r2SCAN0 run on MgCd₂Te₂Se (P1) (remark: doubtful: it includes the strain energy of another functional's geometry) finished: alloy formation enthalpy from the Cc parent compounds MgCd₂Te₃ and MgCd₂Se₃ = 13.9 meV/atom